A surface N atom (bonded to 3 Ga, and to W of the adsorbate; 0.1 Å above the adsorbate-free surface's top heavy atom) beside intact adsorbed WF6 on clean (10-10)-oriented GaN surface (coverage = 1.01/nm2) was studied in r2SCAN on r2SCAN+rVV10 geometries (remark: partly dissociated, with a bond stretched by over 18%), where its ground-state Bader charge of N equals -1.50 e and its Bader charge of N with the core hole (hole charge included) equals -1.28 e.